{"compound": "TiSSe", "system": "atomically thin sheet", "method": "rev-vdW-DF2", "electronic density of states near the Fermi level (within about 0.2 eV) [states/eV per atom]": 0.235}
{"compound": "In2SeS", "system": "sheet, two layers, turned 180°, Se over S", "method": "PBE+D3(BJ)", "theoretical E_gap [eV]": 1.29}
{"compound": "WS2", "system": "atomically thin sheet, parallel-stacked bilayer, S on top of S", "method": "optB88-vdW", "theoretical smallest direct gap [eV]": 1.909}
{"compound": "InGaPAs", "space_group": "P3m1, No. 156", "method": "HSE06", "theoretical E_gap [eV]": 0.76}